Computed values

Calculations on the (010) face of InAl2Sb3 (indium aluminum antimonide) [Cc, No. 9] (InAlSb2 termination above Al2Sb2) with r²SCAN+rVV10 yield a computed band gap at the surface of 0.96 eV.

Calculations on a substitutional Nd impurity at the Zn site (Nd_Zn) in defect chalcopyrite Ga2ZnTe4 with r²SCAN+rVV10 with HSE06 band edges yield a number of unpaired electrons outside 4f shells in charge state +1 of 0.00, a number of unpaired electrons outside 4f shells in charge state 0 of 1 and a number of unpaired electrons outside 4f shells in charge state -1 of 0.00.

Calculations on a self-localized hole in Sr2TaN3 (strontium tantalum nitride) [C2/c, No. 15] with r2SCAN meta-GGA yield a polaron self-trapping energy of 0.12 eV, a trap level above the valence band edge of 0.53 eV and a lattice distortion energy of 0.41 eV.

With HSE06 hybrid DFT, we obtain for a H monovacancy (V_H) in C15H12Br2N2O3 [Cc, No. 9] (site 4a at 0.25 0.03 0.76) (remark: further charges may be stable) a (0/1-) charge transition level above the VBM of 1.64 eV and a (0/1-) charge transition level below the CBM of 1.55 eV.

With HSE06 hybrid DFT, we obtain for a substitutional N impurity at the S site (N_S) in monoclinic Cu2GeS3 (site 4a at 0.38 0.08 0.13) a (0/1-) charge transition level above the VBM of 0.06 eV and a (0/1-) charge transition level below the CBM of 1.14 eV.

With r²SCAN+rVV10, we obtain for the (001) face of HfSiTe [P4/nmm, No. 129] (Te termination above Hf) an electron work function of 4.81 eV.

Calculations on B on Si's site next to a vacancy of N in Si2N2O [Cmc21] with r2SCAN meta-GGA (remark: B_Si–v_N(+2) can rearrange into a lower defect; B_Si–v_N can rearrange into a lower defect) yield a (2+/0) charge transition level above the VBM of 0.25 eV.

Calculations on the Al–Mg complex (Al_Si–Mg_Si) in α-quartz SiO2 with HSE06 hybrid DFT (remark: the host may rearrange around Al_Si–Mg_Si(+1); the host may rearrange around Al_Si–Mg_Si(0)) yield a (1+/0) charge transition level above the VBM of 1.14 eV and a (1+/0) charge transition level below the CBM of 6.64 eV.